Calculated properties

## monoclinic hafnium oxide, S–Nb defect pair (S$_\text{O}$–Nb$_\text{Hf}$)
DFT (r2SCAN) results
remark: a level of Nb_Hf–S_O may be missing
metastable (+6/+5) transition level above the valence band: -0.58 eV
metastable (+5/+4) transition level above the valence band: 0.99 eV
metastable (+4/+3) transition level above the valence band: 0.00 eV
metastable (+3/+2) triple donor level above the valence band: 1.33 eV
metastable (+2/+1) double donor level above the valence band: 0.61 eV